DFT results

1. amorphous mixed oxide of indium, gallium and zinc in the atomic proportions 2:1:1, O atom (bonded to 1 Ga and 2 Zn at 1.84 to 1.99 Å), defect-free, melt-quenched sample 6: r2SCAN with semicore states (remark: such values missed their lab check; a learned potential made the glass) ¹⁷O quadrupolar coupling constant C_Q 3.98 MHz